Simulation summary

At the ωB97X-D3(BJ) level, gaseous ReS3⁺ (singlet, cation of: rhenium trisulfide) shows a Hirshfeld charge on the Re atom of 0.62 e and a Hirshfeld charge on each S atom of 0.13 e.
According to r2SCAN+rVV10, the band of the rock of NH2 bonded to Si (2 modes per cell) at the reacting site before the step N-H* + SiMe3Cl → N-SiMe3* + HCl on β-Si3N4(0001) with NH2 and NH coverages of 6.0 and 6.0 nm⁻² (1.5 nm² surface cell) (remark: such values missed their lab check in r2SCAN+rVV10) has a harmonic wavenumber (intensity-weighted mean) of 875 cm-1 and a harmonic wavenumber with D in place of H of 694 cm-1.
According to ωB97M-V//r2SCAN+rVV10, the reaction O-H* + RuO4 → O-RuO3(OH)* on hydroxylated α-cristobalite SiO2(101) (4.9 single silanols/nm²) (surface cell area 1.63 nm²) (remark: r2SCAN+rVV10 missed its lab check on barriers) has an activation barrier (from the adsorbed state) of 1.51 eV and a transition-state energy (relative to the separated reactants) of 1.09 eV.
According to HISS, chlorine substituting for oxygen in amorphous indium gallium zinc oxide (In:Ga:Zn = 2:1:2) (O site with Zn–O = 2.01 Å and In–O = 2.08, 2.19, 2.24 Å before defect formation, E_F = E_CBM, chemical potentials from ½Cl2 and ½O2) (remark: a learned potential made the glass; not checked against measurements; one site in one model) has a formation energy (charge +1) of 2.55 eV.
At the rev-vdW-DF2 level, cyclo[C(C)CCHCHCH] adsorbed on Rh(211) shows a shortest bond from adsorbate C to surface Rh of 1.93 Å, a longest C-C bond length within the adsorbate of 1.48 Å and a C-H bond length within the adsorbate of 1.09 Å.
According to CCSD(T)//ωB97X-D3(BJ), the gas-phase dissociative ionization e⁻ + MoFCl → MoCl⁺ + F + 2 e⁻ (remark: not checked against measurements) has a thermochemical threshold energy at 0 K of 13.24 eV.
According to HSE06 on r2SCAN+rVV10 geometries, a freestanding (001)-oriented HfO2 thin film 6 cation layers thick, cut from the ferroelectric orthorhombic Pca2_1 phase (polarization along c, 1 NH2⁻ adsorbed on the positive surface and 1 H⁺ on the negative surface per 26 Å² cell) (remark: this method missed its lab check; sensitive to the arrangement of H; the k-mesh can miss a band edge) has an ionisation energy (from the bulk band edge, polarization's positive face) of 6.28 eV and an ionisation energy (from the bulk band edge, polarization's negative face) of 7.55 eV.
At the DFT-r2SCAN level, a Ga atom (bonded to 5 O; 3.40 Å from the defect) at interstitial H (charge -1; as H on metal; nearest metals Zn at 1.6 Å, Ga at 2.4 Å, Zn at 2.8 Å, Zn at 2.9 Å and Zn at 3.0 Å) in a-InGaZnO (In:Ga:Zn = 1:3:6) (remark: such values missed their lab check; a learned potential made the glass; usually not the lowest form at this charge) shows a quadrupole coupling C_Q of ⁷¹Ga of 18.7 MHz and a field-gradient asymmetry η of 0.34.
At the DFT-HSE06 level, N on C's site next to O on C's site in C (Fd-3m) (in its lowest form at each charge) shows a transition level above valence band (0/-1) of 4.33 eV, a pressure coefficient of the transition level's height above the valence band (0/-1) of 4 meV/GPa and a pressure coefficient of the transition level's depth below the conduction band (0/-1) of 1 meV/GPa.
At the LC-ωPBE-D3(BJ)/SMD//B3LYP-D4 level, Si–O bond cleavage in Si(OSiH3)(OH)2-OSiH3 (SiO2 cluster model) by two HF molecules in aqueous solution (associative mechanism, not the lowest pathway located, 3 additional explicit waters, preformed etchant complex at 1 mol/L) (remark: this method missed its lab check) shows a Gibbs energy barrier at 25 °C (largest rise from the reactants or any minimum reached first) of 68.3 kJ/mol.
According to r2SCAN+rVV10, Sr-Ge co-doped wurtzite AlN with 4.17% Sr and 4.17% Ge on the cation sites (σ = 0, monodomain, single SQS configuration, Al44Sr2Ge2N48) (remark: not checked against measurements) has a piezoelectric constant e33 of 1.49 C/m², a piezoelectric constant e31 of -0.51 C/m², a piezoelectric constant e15 of -0.37 C/m² and a piezoelectric constant e31,f of a clamped film of -0.96 C/m².
At the r2SCAN (VASP) level, H in an interstitial site at the coherent twin boundary with (111) twin plane in cubic silicon (Fd-3m, no. 227) (in the q = +1 charge state) (remark: not checked against measurements) shows a segregation energy (on the lowest site in the fault, negative if bound) of -0.057 eV.